Within HLE17, ScGe2SbSe5 (Cm) is found to have a hole mass (harmonic mean over directions) of 0.271 m_e. Within r²SCAN, NbNi<sub>2</sub>Cu (P4/mmm, #123) (lattice parameters set to NbIr<sub>2</sub>Cu values) is found to have a net moment of 0.50 μB per atom. Within HSE, GaAl<sub>4</sub>N<sub>2</sub>Sb<sub>3</sub> (I-4m2, #119) (remark: doubtful: it relaxed to a cell whose proportions differ from the given one's by over 8%) is found to have a volume of 19.5 Å³ per atom. Within PET-OMat-S (machine-learned potential), Mg3Sc2Ru (P4/mmm) (remark: without LO-TO splitting) is found to have a top optical phonon of 291 cm⁻¹.